Calculated properties

When a (10-11)-oriented surface of V<sub>4</sub>C<sub>3</sub> (vanadium carbide) (R-3m, No. 166) (5.0 Å film) is calculated with PET-OMat-S (machine-learned potential), the specific surface energy is 3.24 J m-2.